| formula | space group | case | functional | remark | result |
|---|---|---|---|---|---|
| gas-phase dissociative electron attachment e⁻ + CrO2(OH)(OiPr) → CrO2(OH)⁻ + OiPr | - | - | r²SCAN-D4//ωB97X-D3(BJ) | not checked against measurements; the double hybrid and the other functionals disagree | 0 K thermochemical limit for the reaction 1.18 eV |
| low-density a-InGaZnO$_{4}$ (ρ = 4.75 g/cm³) | - | O atom (neighbours Ga at 1.90 Å (which has 5 O), Zn at 1.92 Å (4 O), In at 2.12 Å (5 O)), defect-free, melt-quenched sample 5, broadened by 1 eV, energy scale aligned to the experimental peak of ZnO | r²SCAN with a full core hole | such values missed their lab check; a learned potential made the glass | rising-edge energy at 0.25 Mb in the O K-edge absorption spectrum 531.79 eV; center of gravity of the O K-edge absorption from 528 to 548 eV 538.53 eV; O K-edge XANES peak energy (peak 1 of 3) 533.7 eV; photon energy of O K-edge absorption peak 2 of 3 536.9 eV; position of the 3rd of 3 oxygen K-edge X-ray absorption peaks 543.8 eV |
| gas-phase protolysis Pt(CH3)3Cp + HI → Pt(CH3)3I + CpH | - | - | PBE0-D3(BJ)//ωB97X-D3(BJ) | the same calculation in ωB97M-V missed its lab check on activation energies | enthalpy barrier at 298 K with respect to the free reactants on the singlet potential energy surface 52.7 kJ mol⁻¹ |
| c-boron nitride | - | C at an interstitial site (C$_\text{i}$), charge state -1, 1 unpaired electron, free-carrier scattering neglected, defect concentration 1 × 10²⁰ cm⁻³ | PBEsol (partly with r²SCAN force constants) + T-matrix and Boltzmann transport | the same calculation in r2SCAN missed its lab check on dopants that give free carriers; the defect's scattering is probably a little low; leaves out scattering by the defect's spin or reorientation; from a small supercell, whose images affect the defect strongly | relative decrease in lattice thermal conductivity κ$_{L}$ at 300 K 56 %; 300 K thermal resistivity rise due to defects 1.5 m K/kW |
| Al(CH$_{3}$)$_{2}$Cl* → Al(CH$_{3}$)Cl* + CH$_{3}$* on Al-terminated Ni$_{2}$Al$_{3}$(10$\bar{1}$1) | - | - | rev-vdW-DF2 | - | transition-state Al–C bond length for the bond being broken 2.73 angstrom; rigid-slab imaginary frequency at the first-order saddle point, given as a positive number 38 1/cm; q$_{Bader}$(ads) at the TS -1.35 e; zero-point vibrational energy correction to the forward reaction barrier -0.01 eV |
| O on C's site with added H near the interface of nitrided SiO2 on the polar faces of 4H-SiC | - | 6.8 Å into the 4H-SiC from interface 1, the Si face, (0001), of 4H-SiC against nitrided SiO2 | HSE06 hybrid DFT | one site in one model; the passivant doesn't stay bonded at the defect; this method missed its lab check | thermodynamic transition level ε(+3/+1) relative to the 4H-SiC valence band maximum 0.34 eV; thermodynamic transition level ε(+1/0) relative to the 4H-SiC valence band maximum 2.87 eV; thermodynamic transition level ε(0/-1) relative to the 4H-SiC valence band maximum 3.02 eV |
| amorphous GaZnO_x (Ga/Zn = 1/5) | - | Zn atom (bonded to 4 O; 3.92 Å from the defect) at interstitial H (charge +1; as a hydroxyl; nearest metals Zn at 2.4 Å, Zn at 2.4 Å, Zn at 2.5 Å, Zn at 2.6 Å and Zn at 2.8 Å) | r2SCAN meta-GGA | such values missed their lab check; a learned potential made the glass; includes a lasting rearrangement of the glass; the sign means little, as η is near 1 | ⁶⁷Zn C_Q 17.9 MHz; η (EFG) 0.97 |
| hafnium disilicide | Cmcm | (110) cleavage, C49 phase (c < a < b setting), cleaved across a 0.70 Å interplanar gap, Si-terminated on both faces | r2SCAN meta-GGA | r2SCAN probably overstates the clean faces' magnetism | decohesion stress at 0.15 Å opening without atomic relaxation 13.6 GPa; decohesion stress at 0.3 Å opening without atomic relaxation 21.7 GPa; decohesion stress at 0.45 Å opening without atomic relaxation 25.5 GPa; decohesion stress at 0.6 Å opening without atomic relaxation 26.3 GPa; decohesion stress at 0.8 Å opening without atomic relaxation 24.7 GPa; decohesion stress at 1.05 Å opening without atomic relaxation 21.3 GPa |
| cadmium telluride | - | Ti at an interstitial site (Ti$_\text{i}$) | r²SCAN+rVV10 with HSE06 band edges | a lower state may be missing; spin-orbit coupling matters here, and is left out; less sure for a partly filled d or f shell; a charge may not be stable; an unsure finite-size correction | (3+/2+) charge transition level above the VBM 0.22 eV; (3+/2+) charge transition level below the CBM 1.36 eV |
| bixbyite In2O3 | Ia-3 | Hf on In's site next to N on O's site, charge 0, C1 symmetry, atom: the defect's N, with 1 Hf and 3 In as neighbours | r2SCAN meta-GGA | - | on-site force constant along the stiffest axis (all other atoms fixed) 23.0 eV/Å²; middle eigenvalue of the on-site force-constant matrix with all other atoms held fixed 14.2 eV/Å²; smallest eigenvalue of the on-site force-constant matrix with all other atoms held fixed 11.5 eV/Å² |
| (100) surface of Si$_{0.5}$Ge$_{0.5}$ in the 2×1 reconstruction with one H at each end of every dimer | - | etch step H2O2(g) → H2O (near the surface, with no covalent bond to it) + O (on a further Ge and its neighbour Si), with the surface's Ge-Si parted (the first reaction of H2O2 near the Si-Si back bond of (*GeH)(*Si)2SiH), near the site: one Si that starts bonded to Si at 2.35, Ge at 2.38, Ge at 2.40 and Ge at 2.41 Å, 1.22 nm² cell | r²SCAN+rVV10 | a structure isn't fully relaxed; one random arrangement of the alloy | TS bond distance of the O–O bond cleaved in the reaction 1.74 angstrom; lower bound on the imaginary frequency of the transition state 385 1/cm |
| amorphous InZnO_x (In/Zn = 5/1) | - | O atom (bonded to 3 In; 3.16 Å from the defect) at an O vacancy holding one H (charge +1; as H on metal; the missing O was bonded to 3 In; nearest metals In at 1.9 Å, In at 2.0 Å, In at 2.1 Å, Zn at 3.5 Å and In at 3.5 Å) | LAK on r²SCAN geometries | such values missed their lab check; a learned potential made the glass | ¹⁷O quadrupolar coupling constant C_Q 5.21 MHz |
| HCl-induced Sn–N bond rupture in the oxidized tin nitride surface model SnF$_{3}$-NHSn(OH)$_{3}$ under aqueous conditions | - | 3 extra explicit H2O, [preassociated etchant] = 1 M, via initial coordination of the entering group to the metal | LC-ωPBE-D3(BJ)/SMD//B3LYP-D4 | this method missed its lab check; rough, as its top isn't a saddle; the metal has fewer neighbors than in many solids, so may react far more easily than its film; the metal may hold too few waters; ωB97M-V's barriers on metals are below measured ones; forms with a further bridge, which can be much lower, were left out | Gibbs free energy barrier at 25 °C (largest rise from the reactants or any preceding minimum) 99.4 kJ mol⁻¹; log10 of the reaction rate per bond in 1/s from the Eyring equation at 25 °C with the preassociated etchant complex at 1 M -4.6 |
| β-Si$_{3}$N$_{4}$(0001) functionalized with 6.0 NH$_{2}$ and 6.0 NH per square nanometer | - | reaction Si-N-H* + Si2Cl6 → Si-N-Si(SiCl3)Cl2* + HCl (next cycle's ligand exchange; following N-H* + SiCl4 → N-SiCl3* + HCl and then N-SiCl3* + NH3 → N-SiCl2(NH2)* + HCl and then N-SiCl2(NH2)* + NH3 → N-SiCl(NH2)2* + HCl and then N-SiCl(NH2)2* + NH3 → N-Si(NH2)3* + HCl; the grafted Si is bonded to one NH of the surface; SiCl3 = trichlorosilyl), 1.50 nm² surface cell | rev-vdW-DF2//r²SCAN+rVV10 | r2SCAN+rVV10 missed its lab check on barriers | transition-state energy above the adsorbed reactants 0.36 eV; E$_{TS}$ relative to the separated reactants -0.62 eV; transition-state energy relative to the adsorbed products 0.09 eV; overall activation energy (maximum energy increase from any state to any later state, including desorption) 0.68 eV |
| gallium(III) nitride | - | substitutional Re impurity at the Ga site (Re$_\text{Ga}$), charge +2, spin 1, about C3v symmetry, nucleus: N with 4 Ga at 1.93 to 1.96 Å, 4.95 Å from the atom with the most spin, mean of 3 alike | r²SCAN on HSE06 geometries | - | quadrupolar coupling constant C$_{Q}$ for nitrogen-14 0.34 MHz; site spin magnetisation (Voronoi-cell integration) 0.005 electrons |
| amorphous In-Ga-Zn oxide (In:Ga:Zn = 5:1:6) | - | H atom (neighbours Zn at 1.60 Å (which has 3 O), Zn at 1.69 Å (4 O); nearest O at 2.27 and 2.57 Å) at an O vacancy with one H 2.4 Å away (charge 0; as H on metal; the missing O was bonded to 2 In and 2 Zn; the metals nearest to the vacant site are In at 1.8 Å, In at 2.0 Å, In at 2.5 Å, Zn at 2.5 Å and Zn at 2.8 Å) | HSE06 on r²SCAN geometries | a learned potential made the glass; it may ionize in a larger cell; this form is never the stable one in HSE06 | local s spin magnetization inside the PAW sphere 0.015 electrons |
| interstitial Si near the interface of HfO2/SiO2 on Si(001) | - | 2.5 Å into the amorphous HfO2 from interface 2, the first interface of SiO2 with HfO2, bonded to 1 Hf + 3 O at charge +2, bonded to 1 Hf + 3 O at charge 0, Fermi level at the VBM of Si, against Si | r2SCAN meta-GGA | one site in one model; not converged with the cell's size; not checked against measurements | defect formation energy in charge state 0 2.21 eV |
| Hf | P63/mmc | Cr migration by the interstitial mechanism | RPBE on r²SCAN geometries | not checked against measurements | formation energy of the highest transition state for Cr migration, referenced to bulk Cr 2.77 eV |
| hydroxyl-covered (0001) face of alpha-Al$_{2}$O$_{3}$ bearing 15.3 bridged OH groups per square nanometre | - | V atom (in Cl2OV; bonded to O and 2 Cl, and to 3 O of the surface) of the adsorbed product of the step O-H* + VOCl3 → O-VOCl2* + HCl, surface concentration Γ = 0.73 nm⁻² | r²SCAN on r²SCAN+rVV10 geometries | the product may have lower forms | ground-state partial charge on V from Bader analysis 2.15 e |
| ordered Hf$_{0.5}$Zr$_{0.5}$O$_{2}$ | Pc | complex of a substitutional W impurity at the Hf site and a substitutional Al impurity at the Hf site (W$_\text{Hf}$–Al$_\text{Hf}$), polar orthorhombic phase, Hf and Zr in alternate (001) planes, charge -1, spin 1, about C1 symmetry, nucleus: O with 1 W at 1.98 Å and 2 Zr at 2.03 to 2.12 Å, 1.98 Å from the atom with the most spin | r²SCAN on HSE06 geometries | - | ¹⁷O C$_{Q}$ -2.40 MHz; site spin magnetisation (Voronoi-cell integration) 0.071 electrons |
| gaseous CrO2(OH)(OiPr) | - | name: hydroxo(isopropoxo)dioxochromium | binary-encounter-Bethe (BEB) theory on Hartree-Fock orbitals with an ωB97M-V threshold | not checked against measurements; its ionization threshold is unsure | total electron-impact ionization cross section at 100 eV 15.4 Å²; total electron-impact ionization cross section at 200 eV 13.2 Å²; total electron-impact ionization cross section at 500 eV 8.28 Å²; total electron-impact ionization cross section at 1000 eV 5.16 Å² |
| reaction Si2H6* → 2 SiH3* on Si-terminated IrSi(011) (axes b < a < c) precovered with 2.5 CH2CHCH2 per nm² | - | 1.57 nm² surface supercell | harmonic transition-state theory on RPBE//rev-vdW-DF2 | the path may rise further; only an estimate, as no saddle converged | lg(k$_{rev}$/s⁻¹) at 300 °C, site-normalised, unit coverages -12.5 |
| a-La$_{2}$Si$_{2}$O$_{7}$ | - | reaction Si-O + HBr → Si-Br + H-O of one molecule with one Si-O bond, FS, typical bond of 1.63 Å, Si bonded to 4 O, leaving O to 1 Si and 2 La at 103° and 134° to it | r²SCAN+rVV10 | a learned potential made the glass; other bonds change too; the molecule splits at another bond first | net atomic charge on the attacked Si (Bader) 3.12 e; Bader charge q(O) of the leaving atom -1.30 e; net Bader charge on the reacting molecule's Br -0.73 e; Bader charge of the transferred hydrogen 0.59 e |
| monoclinic (P21/c) HfO2 with Ce on 12.5% of the cation sites | - | clamped to the polar phase's (001) plane at -2% biaxial strain, in its own lowest orientation, one quasi-random Hf28Ce4O64 cell | r2SCAN meta-GGA | not checked against measurements; the monoclinic phase is strongly distorted | average low-frequency dielectric constant at constant strain 20.3; static relative permittivity perpendicular to the film plane, strain held fixed, long axis along the normal and twofold axis lying in the plane 18.1; average high-frequency dielectric constant ε$_{∞}$ 4.82; minimum principal static dielectric constant (clamped, constant strain) 17.5; ε$_{2}$^S (static, ε$_{1}$^S ≤ ε$_{2}$^S ≤ ε$_{3}$^S, principal values) 19.1; largest eigenvalue of the static dielectric tensor at fixed strain 24.3 |
| aqueous Ti-O scission with F⁻ as the etching species (Ti(OH)F$_{2}$-OTi(OH)$_{3}$ cluster for TiO$_{2}$) | - | pathway with the entering group first bound to the metal, at 1 M etchant with 3 more explicit waters | ωB97M-V/SMD//B3LYP-D4 | this method missed its lab check; includes the metal's uptake of water; the metal may hold too few waters; forms with a further bridge, which can be much lower, were left out | Gibbs energy change ΔG for forming the prereaction complex from the separated reactants at 25 °C -22.4 kJ mol⁻¹; ΔG‡(TS1) vs. separated reactants (Ti–F formation + H transfer, 25 °C) 4.0 kJ mol⁻¹; ΔG(INT1) at 25 °C relative to separated reactants (scissile bond intact, incoming non-water ligand coordinated to the metal) -45.7 kJ mol⁻¹; TS2 free energy referenced to the free reactants (H-transfer step, T = 25 °C) -4.5 kJ mol⁻¹; ΔG(separated reactants → Int2) at 25 °C, with the bond still intact and a new ligand other than water on the metal -42.4 kJ mol⁻¹; Gibbs energy ΔG of the post-reactive complex relative to the reactants at infinite separation (25 °C) -24.2 kJ mol⁻¹ |
| surface dissociation step PF$_{2}$* + * → PF* + F* on Al/Ru-terminated RuAl(110) | - | - | optB88-vdW//rev-vdW-DF2 | the same calculation in rev-vdW-DF2 missed its lab check | forward barrier E$_{a}$,fwd, referenced to the adsorbed reactant 0.24 eV |
| TiSi$_{2}$ thermal ALD using Ti(CH$_{3}$)Cl$_{3}$ as the first precursor and SiH$_{2}$I$_{2}$ as the second, on the Si/Ti-terminated C54-TiSi$_{2}$(131) substrate (a < b < c) | - | doses: 10 Pa for 2 s then 100 Pa for 10 s, with 5 s purges | a mean-field microkinetic model on RPBE//rev-vdW-DF2 (worse than guessing on published processes) | this model missed its lab check; growth from the precursor alone may be false; the model has no sink for the precursor's carbon, so any that stays limits growth; no sign that the precursor is stable; saturation is unsure, as dense layers rebuild the surface | upper edge of the ALD window within the scanned range of 50 to 400 °C 325 °C |
| HfO2 | Pca21 | Sr on Hf's site next to Y on Hf's site, in its lowest form at each charge | HSE06 hybrid DFT | the pair may not be bound; not checked against measurements | change in defect formation energy at -1.5% volumetric strain under hydrostatic deformation, charge state -3, Fermi level at the VBM 500 meV; change in defect formation energy at +1.5% volumetric strain under hydrostatic deformation, charge state -3, Fermi level at the VBM -474 meV; E$_{form}$(ε$_{biax}$ = -2%) − E$_{form}$(ε$_{biax}$ = 0), (001) plane, q = -3, E$_{F}$ = E$_{V}$ 755 meV; E$_{form}$(ε$_{biax}$ = +2%) − E$_{form}$(ε$_{biax}$ = 0), (001) plane, q = -3, E$_{F}$ = E$_{V}$ -782 meV; strain-induced shift in formation energy for charge state q = -3 with E$_{F}$ at the valence band maximum, uniaxial stress along [100], ε = -1% 58 meV; strain-induced shift in formation energy for charge state q = -3 with E$_{F}$ at the valence band maximum, uniaxial stress along [100], ε = +1% -54 meV |
| amorphous multicomponent oxide with In, Ga and Zn cations in a mole ratio of 1:2:1 | - | O atom (bonded to 1 In, 2 Ga and 1 Zn; to 2 Ga and 1 Zn without the defect; 2.78 Å from the defect) at an O vacancy holding one H (charge +1; as H on metal; the missing O was bonded to 1 In and 2 Ga; nearest metals Ga at 1.9 Å, In at 2.1 Å, Ga at 2.4 Å, Zn at 2.8 Å and In at 3.6 Å) | r2SCAN meta-GGA | such values missed their lab check; a learned potential made the glass | ¹⁷O quadrupolar coupling constant C_Q 2.17 MHz; η (EFG) 0.82 |
| molybdenum | Im$\bar{3}$m | W_Mo-C_i pair, 2.18 Å pair in a 108-site cell, 4 host atoms common to both first shells, C–Mo coordination number 5 | r2SCAN meta-GGA | not checked against measurements | binding energy (positive for attraction) -0.056 eV |
| interstitial hydrogen near the interface of a HfO$_{2}$ layer on Ga-terminated GaAs(001) | - | 2.5 Å into the GaAs from interface 2, the lower cation-terminated (001) face of GaAs against HfO2, bonded to 1 As at charge +1, bonded to 1 Ga at charge -1 | TASK | one site in one model; its depth differs with its charge; the same calculation in HSE06 missed its lab check | Hubbard U of the defect level, U_eff, with q = 0 as the middle charge state -0.43 eV |
| MgO | Fm-3m | B on Mg's site next to B on Mg's site, charge 0 | r2SCAN meta-GGA | leaves out electrons in basins with no nucleus | average partial charge from Bader analysis of 2 oxygen atoms 1.6 Å away from the defect center -1.64 e; average partial charge from Bader analysis of 2 oxygen atoms 2.2 Å away from the defect center -1.64 e; average partial charge from Bader analysis of 2 magnesium atoms 2.7 Å away from the defect center 1.66 e; average partial charge from Bader analysis of 2 oxygen atoms 2.8 Å away from the defect center -1.65 e; average partial charge from Bader analysis of 2 oxygen atoms 3.0 Å away from the defect center -1.64 e; average partial charge from Bader analysis of 2 magnesium atoms 3.3 Å away from the defect center 1.66 e |